First-principles data

* monoclinic IrO2F in Cc: r²SCAN distance between the nearest iridium and oxygen atoms 1.84 Å, distance between the nearest iridium and fluorine atoms 2.05 Å
* triclinic Mg2In2Bi3 in P-1: r²SCAN+rVV10 distance between the nearest magnesium and bismuth atoms 2.96 Å, dNN(In–In) 2.98 Å
* PdPt2Sn4 in C2/m: r²SCAN distance between the nearest platinum and tin atoms 2.69 Å, distance between the nearest palladium and tin atoms 2.72 Å
* ZrNb6Cl18 in R-3: r²SCAN+rVV10 distance between the nearest niobium and chlorine atoms 2.45 Å, distance between the nearest zirconium and chlorine atoms 2.48 Å
* cubic Fr2AgAmBr6 in Fm-3m: r²SCAN+rVV10 distance between the nearest silver and bromine atoms 2.81 Å, distance between the nearest americium and bromine atoms 2.84 Å, distance between the nearest francium and bromine atoms 3.99 Å
* orthorhombic Sc6IrPd5 in Cmmm: r²SCAN distance between the nearest scandium and iridium atoms 2.80 Å, distance between the nearest scandium and palladium atoms 2.82 Å
* rhombohedral Ca2Pt7 in R-3m: r²SCAN dNN(Pt–Pt) 2.66 Å, distance between the nearest calcium and platinum atoms 3.06 Å
* hexagonal MgNi3In2 in P6/mmm: r²SCAN distance between the nearest magnesium and nickel atoms 2.60 Å, dNN(Ni–Ni) 2.60 Å, distance between the nearest nickel and indium atoms 2.61 Å
* CaNiPtSi2 in I-4m2: r²SCAN distance between the nearest nickel and silicon atoms 2.38 Å, distance between the nearest platinum and silicon atoms 2.38 Å, distance between the nearest calcium and silicon atoms 3.12 Å
* trigonal PbMgCr2O8 in P-3m1: r²SCAN distance between the nearest chromium and oxygen atoms 1.61 Å, distance between the nearest magnesium and oxygen atoms 2.06 Å, distance between the nearest lead and oxygen atoms 2.61 Å
* monoclinic YHf2Zr3N6 in C2/m: r²SCAN distance between the nearest hafnium and nitrogen atoms 2.25 Å, distance between the nearest zirconium and nitrogen atoms 2.25 Å, distance between the nearest yttrium and nitrogen atoms 2.36 Å
* monoclinic Nb3CSe3 in P2_1/m: r²SCAN distance between the nearest niobium and carbon atoms 2.18 Å, distance between the nearest niobium and selenium atoms 2.56 Å
* tetragonal V4Mo3Mn in P4/mmm: r²SCAN distance between the nearest vanadium and manganese atoms 2.62 Å, distance between the nearest vanadium and molybdenum atoms 2.63 Å
* Rb2PdP2 in Cmcm: r²SCAN+rVV10 dNN(P–P) 2.17 Å, distance between the nearest palladium and phosphorus atoms 2.41 Å, distance between the nearest rubidium and palladium atoms 3.39 Å, distance between the nearest rubidium and phosphorus atoms 3.40 Å
* orthorhombic Ba2ZnSn3 in Pmm2: r²SCAN distance between the nearest zinc and tin atoms 2.62 Å, dNN(Sn–Sn) 2.87 Å, distance between the nearest barium and tin atoms 3.67 Å
* tetragonal Mg30MnVO32 in P4/mmm: r²SCAN+U distance between the nearest magnesium and oxygen atoms 2.05 Å, distance between the nearest vanadium and oxygen atoms 2.14 Å, distance between the nearest manganese and oxygen atoms 2.16 Å